Compound	Space group	Case	Functional	Remark	Result
O-site F dopant in amorphous InGaZnO (In/Ga/Zn = 1/2/1)	-	O site originally coordinated by Ga (1.84 Å), Zn (1.92 Å) and In (2.10 Å)	HSE06	a learned potential made the glass; not checked against measurements; one site in one model; one of its charges may have a lower form; includes a lasting rearrangement of the glass	transition level ε(+1/−1) measured down from the CBM -0.61 eV
O vacancy in amorphous Ga–Zn–O with a cation ratio Ga:Zn of 5:1	-	realization no. 4 of the 174-atom cell	r2SCAN	a learned potential made the glass; not checked against measurements; the RPA puts such levels lower in energy	energy separation EC − ET for the +2/0 transition between the lowest-energy sites of the two charge states 0.34 eV
α-quartz germanium dioxide	-	In substitutional on Ge (InGe)	DD-RSH-CAM	the host's gap may be too wide; this method missed its lab check	transition level ε(0/−1) measured down from the CBM 4.74 eV
O_i defect in amorphous Ga-Zn oxide, cation ratio Ga:Zn = 2:1	-	at a site where it rests at charge 0 as a peroxide ion, with O bonded to Ga at 1.95 Å, Zn at 2.03 Å, Ga at 2.03 Å, and O bonded to Ga at 1.99 Å, Zn at 2.22 Å	HISS	a learned potential made the glass; not checked against measurements, and a related check on crystals missed; a single hole may be bound too weakly; one site in one model; a lower form of another sort isn't counted	transition level ε(0/−1) measured down from the CBM 1.58 eV; acceptor ionization energy (0/−1) 2.54 eV
interstitial O in amorphous In-Ga-Zn oxide (In:Ga:Zn = 3:1:1)	-	at a site where it rests at charge 0 as a peroxide ion, with O bonded to Zn at 1.99 Å, In at 2.18 Å, and O bonded to In at 2.15 Å, In at 2.24 Å, In at 2.64 Å	r2SCAN	a learned potential made the glass; not checked against measurements, and a related check on crystals missed; a single hole may be bound too weakly; one site in one model; includes a lasting rearrangement of the glass	transition level ε(−1/−2) measured down from the CBM 0.78 eV; transition level ε(−1/−2) measured from the VBM 0.35 eV
N on O's site in amorphous Ga-Zn oxide (Ga:Zn = 1:2)	-	at an O site originally bonded to Ga at 1.77 Å, Zn at 1.90 Å, Zn at 1.96 Å	HSE06	a learned potential made the glass; not checked against measurements, and a related check on crystals missed; the RPA puts such levels lower in energy; one site in one model	transition level ε(+1/−1) measured down from the CBM 0.85 eV
oxygen vacancy in amorphous In–Ga–Zn–O (In:Ga:Zn = 4:1:1)	-	4 In in the first coordination shell of the O site, averaged over 7 sites	HSE06	a learned potential made the glass; not checked against measurements; the RPA puts such levels lower in energy; some of its traps are shallow in r2SCAN, and may ionise in a larger cell; leaves out sites that trap nothing; at some sites another trap is over 1 eV lower	transition level ε(+2/0) measured down from the CBM -0.51 eV; EC − ε(+2/0), both charge states at one site -0.12 eV
H_i defect in amorphous In-Ti oxide, cation ratio In:Ti = 5:1	-	realization no. 6 of the 155-atom cell	HSE06	a learned potential made the glass; not checked against measurements; the RPA puts such levels lower in energy	position of the (+1/-1) defect level below the bottom of the conduction band (energetically most favourable site for each charge, hydride centres only at -1) -0.99 eV; energy separation EC − ET for the +1/-1 transition between the lowest-energy sites of the two charge states -0.52 eV
GeSi₃	P4̄m2	Bi substitutional on Ge (BiGe), alloy with an ordered atomic arrangement	DD-RSH-CAM	spin-orbit coupling matters here, and is left out; a less sure level; may be too deep; this method missed its lab check	donor ionization energy (+1/0) 0.18 eV
O_i defect in amorphous In-Zn oxide, cation ratio In:Zn = 5:1	-	at a site where it rests at charge 0 as a peroxide ion, with O bonded to Zn at 1.98 Å, Zn at 2.05 Å, In at 2.22 Å, and O bonded to Zn at 2.01 Å, In at 2.42 Å, In at 2.44 Å	HSE06 (relaxed in HSE06)	a learned potential made the glass; not checked against measurements, and a related check on crystals missed; one site in one model; includes a lasting rearrangement of the glass; a lower form of another sort isn't counted	transition level ε(−1/−2) measured down from the CBM 1.05 eV; transition level ε(−1/−2) measured from the VBM 0.91 eV
interstitial O in loosely packed, low-density amorphous InGaZnO₄ (5.53 g/cm³)	-	at a site where it rests at charge 0 as a peroxide ion, with O bonded to Ga at 1.86 Å, and O bonded to Zn at 2.12 Å, Zn at 2.14 Å, In at 2.22 Å	DD-PBE0	a learned potential made the glass; not checked against measurements, and a related check on crystals missed; a single hole may be bound too weakly; one site in one model	transition level ε(0/−1) measured down from the CBM 1.23 eV; acceptor ionization energy (0/−1) 2.49 eV
O vacancy in amorphous In–Zn–O with a cation ratio In:Zn of 1:3	-	realization no. 1 of the 153-atom cell	HISS	a learned potential made the glass; not checked against measurements	energy separation EC − ET for the +2/0 transition between the lowest-energy sites of the two charge states -0.12 eV
chlorine substituting for oxygen in amorphous indium zinc oxide with In:Zn = 1:1	-	at an O site with original In–O bond lengths of 2.08, 2.12 and 2.15 Å	r2SCAN	a learned potential made the glass; not checked against measurements; one site in one model; one of its charges may have a lower form; may include the glass's own relaxation; includes a lasting rearrangement of the glass; in a larger cell the conduction band may take its electrons	transition level ε(+1/−1) measured down from the CBM -0.91 eV
interstitial O in amorphous In-Ga oxide (In:Ga = 1:5)	-	at a site where it rests at charge 0 as a peroxide ion, with O bonded to Ga at 1.97 Å, Ga at 2.01 Å, and O bonded to Ga at 1.92 Å, Ga at 2.02 Å	HISS	a learned potential made the glass; not checked against measurements, and a related check on crystals missed; one site in one model; includes a lasting rearrangement of the glass	transition level ε(0/−2) measured down from the CBM 2.00 eV; transition level ε(0/−2) measured from the VBM 2.04 eV
single Cs atom adsorbed on a suspended h-BN monolayer	-	-	HSE06	the electrons may not be bound; the conduction band edge is a weakly bound state; such values missed their lab check	donor ionization energy (+1/0) 2.17 eV
N on O's site in amorphous In-Ga-Zn oxide (In:Ga:Zn = 1:1:4)	-	at an O site originally bonded to Ga at 1.83 Å, Zn at 1.98 Å, In at 2.05 Å	HSE06 (relaxed in HSE06)	a learned potential made the glass; not checked against measurements, and a related check on crystals missed; the RPA puts such levels lower in energy; one site in one model; includes a lasting rearrangement of the glass	transition level ε(+1/−1) measured down from the CBM 0.33 eV